First-principles data

| formula | case | method | remark | energy of the transition state less that on the clean surface, both relative to the gas [eV] |
|---|---|---|---|---|
| reaction Ir(MeCp)(cod)* → Ir(MeCp)* + cod* on Ir(111) precovered with 0.6 (MeCp) per nm² | 1.61 nm² cell, cod: 1,5-cyclooctadiene | rev-vdW-DF2 | this method missed its lab check on clean surfaces' barriers; DFT didn't follow the whole path; it binds differently on the clean surface; the clean surface's value is doubtful | 0.33 |
| the reaction AlH(CH3)2* → Al(CH3)2* + H* on Al-terminated Al3Ta(110) precovered with 8.6 CH3O per nm² | 1.4 nm² cell | optB88-vdW//rev-vdW-DF2 | the same calculation in rev-vdW-DF2 missed its lab check on clean surfaces' barriers; the layer has a lower arrangement that the search missed; the surface itself rearranges; the layer rearranges into a higher form than its reference, and a lower one may exist; the barrier may be too low, as DFT didn't follow the whole path; it binds differently on the clean surface | 0.90 |
| cleavage of Si3H8* into SiH3SiHSiH3* and H* on CsCl-structured RuSi(110) with Ru/Si termination and 14.4 preadsorbed Si per nm² | 0.97 nm² of surface per periodic cell | optB88-vdW//rev-vdW-DF2 | the same calculation in rev-vdW-DF2 missed its lab check on clean surfaces' barriers; the surface itself rearranges; the clean surface was searched harder than the layer; it binds differently on the clean surface | 2.90 |
| reaction Al(C2H5)3* → Al(C2H5)2* + C2H5* on Al-terminated γ-TiAl(110) precovered with 6.6 C2H5 per nm² | 1.37 nm² of surface per periodic cell | RPBE//rev-vdW-DF2 | the barrier may be too high, as the path starts above the reactants' lowest state; the saddle has no imaginary mode on a rigid slab; the surface itself rearranges; the layer rearranges into a higher form than its reference, and a lower one may exist; may include a further rebuilding of the surface; it binds differently on the clean surface | 5.42 |
| SiH3Cl(ad) → SiH2Cl(ad) + H(ad) on Ni/Si-terminated NiSi(111) precovered with PF3 at 2.6 × 10¹⁴ cm⁻² | 1.16 nm² of surface per periodic cell | optB88-vdW//rev-vdW-DF2 | the same calculation in rev-vdW-DF2 missed its lab check on clean surfaces' barriers; the clean surface's value is doubtful | 0.28 |
| reaction Ru(C6H6)(chd)* → Ru(cyclo[CCHCHCHCHCH])(chd)* + H* on Al-terminated RuAl(100) precovered with 6.2 CH3 per nm² | 1.61 nm² cell, chd: 1,3-cyclohexadiene | RPBE//rev-vdW-DF2 | the barrier may be too high, as the path starts above the reactants' lowest state; it binds differently on the clean surface | 2.73 |
| CH3CH2OH* → CH3CH2O* + H* step on rhodium(111) carrying 2.5 preadsorbed N,N'-dimethylacetamidinate (Me-amd) ligands per nm² | 1.57 nm² cell, Me-amd: N,N'-dimethylacetamidinate | optB88-vdW//rev-vdW-DF2 | the same calculation in rev-vdW-DF2 missed its lab check on clean surfaces' barriers; it binds differently on the clean surface; the clean surface's cell may differ in width | -0.22 |
| reaction IrCl(CO)3* → IrCl(CO)2* + CO* on Si-terminated IrSi(011) (axes b < a < c) precovered with 19.1 Ir per nm² | 1.57 nm² of surface per periodic cell | optB88-vdW//rev-vdW-DF2 | the same calculation in rev-vdW-DF2 missed its lab check on clean surfaces' barriers; the clean surface's value is doubtful | -0.63 |
| the reaction Si2H6* → SiH3SiH2* + H* on Co/Si-terminated CoSi(100) precovered with 13.7 Si per nm² | 1.17 nm² cell | optB88-vdW//rev-vdW-DF2 | the same calculation in rev-vdW-DF2 missed its lab check on clean surfaces' barriers; it binds differently on the clean surface | 1.92 |
| bond-breaking step CH3CH2I* → C2H5* + I* on chlorine-precovered molybdenum (110), 8.9 Cl nm⁻² | 1.12 nm² of surface per periodic cell | r²SCAN+rVV10//rev-vdW-DF2 | the same calculation in rev-vdW-DF2 missed its lab check on clean surfaces' barriers; the barrier may be too high, as the path starts above the reactants' lowest state; the saddle is mainly another motion than the bond's breaking; it binds differently on the clean surface | 2.21 |
| reaction Ni(Me-amd)2* → Ni(CH3NC(CH3)NCH2)(Me-amd)* + H* on Al/Ni-terminated NiAl(110) precovered with 12.2 Al per nm² | 1.64 nm² cell, Me-amd: N,N'-dimethylacetamidinate | rev-vdW-DF2 | this method missed its lab check on clean surfaces' barriers; the surface itself rearranges; the clean surface was searched harder than the layer; it binds differently on the clean surface | -0.84 |
| the reaction RhF6* → RhF5* + F* on Si-terminated MnP-type RhSi(011) (axes b < a < c) precovered with 12.6 H per nm² | 1.58 nm² cell | optB88-vdW//rev-vdW-DF2 | the same calculation in rev-vdW-DF2 missed its lab check on clean surfaces' barriers | 1.14 |